Calculated properties

* unfunctionalized NiAl(110), ordered monolayer of the phosphonic acid C10H6F17O3P (R-PO(OH)2 → RPO3* + H2, R = 1H,1H,2H,2H-perfluorodecyl): rev-vdW-DF2 (remark: this kind of calculation missed its lab check) packing density with the lowest energy per molecule (out of 2.47, 2.89 and 3.46) 2.89 molecules/nm²
* clean rutile SnO₂(110) slab, ordered monolayer of the thiol C7H8S (R-SH → RS* + H*, R = benzyl, H* on a surface anion): optB88-vdW on rev-vdW-DF2 geometries (remark: this kind of calculation missed its lab check; sensitive to the slab's thickness) packing density with the lowest energy per molecule (out of 2.33, 3.11 and 4.66) 2.33 molecules/nm²
* unfunctionalized RuAl(110), ordered monolayer of the alcohol C10H5F17O (R-OH → RO* + ½ H2, R = 1H,1H,2H,2H-perfluorodecyl): optB88-vdW on rev-vdW-DF2 geometries (remark: this kind of calculation missed its lab check; r2SCAN+rVV10's magnetism here may be an artefact) packing density with the lowest energy per molecule (out of 2.28, 2.66 and 3.19) 3.19 molecules/nm²
* clean cobalt (0001) surface, ordered monolayer of the alcohol C12H26O (R-OH → RO* + ½ H2, R = dodecyl): rev-vdW-DF2 (remark: this kind of calculation missed its lab check) packing density with the lowest energy per molecule (out of 3.81, 4.76 and 5.44) 4.76 molecules/nm²